Simulation summary

According to r2SCAN with HSE06 band edges, Be incorporated on the Ta sublattice (BeTa) in anosovite-type tantalum(V) nitride (on the 8f site with 6 N neighbours at a mean 2.09 Å) (remark: a charge may not be stable; a further charge may be stable) has a maximum stable charge state of 1 e and a lowest stable charge state q of -3 e.
At the r2SCAN with HSE06 band edges level, interstitial F in Aurivillius-phase SrBi2Ta2O9 [Cmc21] (remark: a lower state may be missing; the guest may have taken a host atom's site; a further charge may be stable) shows a maximum stable charge state of 4 e.
According to HSE, Ba on Zn's site in MgZnO2 [Pmc21] (an ordered alloy) has a maximum stable charge state of 1 e and a lowest stable charge state q of 0.00 e.
At the DD-RSH-CAM level, Sr incorporated on the Ce sublattice (SrCe) in ceria (cerium dioxide) [Fm$\bar{3}$m] shows a maximum stable charge state of 2 e and a lowest stable charge state q of -2 e.
According to HSE, C incorporated on the N sublattice (CN) in GaAl$_{7}$N$_{8}$ [Cm] (an ordered alloy, on the 2a site with 3 Al + 1 Ga neighbours at a mean 1.91 Å) (remark: a charge may not be stable; not checked against measurements) has a maximum stable charge state of 3 e.
According to HSE, Nb incorporated on the Dy sublattice (NbDy) in dysprosia (Dy$_{2}$O$_{3}$) [Ia$\bar{3}$] (on the 8a site with 6 O neighbours at a mean 2.28 Å) has a maximum stable charge state of 2 e and a lowest stable charge state q of -1 e.
According to DD-RSH-CAM, K incorporated on the B sublattice (KB) in Al$_{7}$BN$_{8}$ [Cm] (an ordered alloy) (remark: a further charge may be stable) has a maximum stable charge state of 4 e and a lowest stable charge state q of -2 e.
According to HSE, Cd incorporated on the Ti sublattice (CdTi) in cubic STO (remark: a further charge may be stable) has a maximum stable charge state of 1 e and a lowest stable charge state q of -2 e.
According to DD-RSH-CAM, As incorporated on the Al sublattice (AsAl) in GaAlSb$_{2}$ [P$\bar{4}$m2] (an ordered alloy) (remark: a charge may not be stable) has a maximum stable charge state of 2 e.
According to r2SCAN with HSE06 band edges, Cu incorporated on the Zn sublattice (CuZn) in MgZn$_{7}$Se$_{8}$ [F$\bar{4}$3m] (an ordered alloy, on the 4b site with 4 Se neighbours at a mean 2.47 Å) (remark: a further charge may be stable; this method missed its lab check) has a maximum stable charge state of 0.00 e and a lowest stable charge state q of -1 e.
According to r2SCAN with HSE06 band edges, Si incorporated on the Zn sublattice (SiZn) in zinc-blende ZnS [F$\bar{4}$3m] (remark: a further charge may be stable) has a maximum stable charge state of 2 e and a lowest stable charge state q of 0.00 e.
At the r2SCAN with HSE06 band edges level, Ir incorporated on the Al sublattice (IrAl) in InAlP$_{2}$ [P$\bar{4}$m2] (remark: a charge may not be stable) shows a maximum stable charge state of 2 e and a lowest stable charge state q of -2 e.